formula & case & functional & quadrupole coupling eQVzz/h of ⁶⁹Ga [MHz] & net spin on the atom (in its Voronoi cell) [electrons] \\
\hline
beta-Ga$_{2}$O$_{3}$ & ($\mathrm{Cl_{O}}$ + $\mathrm{Ca_{Ga}}$) complex, charge +1, spin 1/2, on the O site with 3 Ga at a mean 1.91 Å and the Ga site with 6 O at a mean 2.00 Å, about C1 symmetry, nucleus: Ga with 6 O at 1.92 to 2.07 Å, 2.07 Å from the atom with the most spin & PBEsol on HSE06 geometries & 10.5 & -0.005 \\
wurtzite GaN & ($\mathrm{V_{Ga}}$ + $\mathrm{S_{N}}$) complex, charge 0, spin 1, about C1 symmetry, nucleus: Ga with 4 N at 1.93 to 1.96 Å, 1.93 Å from the atom with the most spin, the higher in isotropic coupling's size of 2 such & r2SCAN on HSE06 geometries & 10.1 & -0.008 \\